First-principles data

Task: estimate the hybrid DFT (HSE06) result for a Si atom (bonded to 3 O at 1.62 to 1.64 Å and 1 Si at 2.31 Å; 1.3 Å from the defect's centre; 2.1 Å into the amorphous SiO2 from the Si/SiO2 interface at the channel's upper face) at an O vacancy (charge 0; 2.5 Å into the amorphous SiO2 from the Si/SiO2 interface at the channel's upper face) in a stack of HfO2/SiO2/Si(110) (remark: one small model of the interface).
Answer: Si IAO charge (ground state) 1.35 e

Q: What does hybrid DFT (HSE06) give for a Si atom (bonded to 1 H at 1.54 Å and 3 Si at 2.35 to 2.37 Å; bonded to the added H; 1.5 Å into the Si0.75Ge0.25 from the interface) at interstitial H (charge -1; 0.5 Å into the Si0.75Ge0.25 from the interface) in a stack of SiO2 on Si0.75Ge0.25(001) strained to Si (remark: one small model of the interface; the alloy is an ordered stand-in)?
A: The Si IAO charge (ground state) is -0.06 e.

Task: estimate the hybrid DFT (HSE06) result for a Si atom (bonded to 4 N at 1.73 to 1.74 Å; 2.6 Å into the amorphous Si3N4 from the interface) in a stack of SiO2 on Si3N4 (remark: one small model of the interface).
Answer: Si IAO charge (ground state) 1.49 e

Q: What does hybrid DFT (HSE06) give for a Si atom (bonded to 4 O at 1.59 to 1.62 Å; 6.0 Å into the amorphous SiO2 from the interface) in a stack of crystalline Si(110) with a nitrided SiO2 overlayer (remark: one small model of the interface)?
A: The Si IAO charge (ground state) is 1.85 e.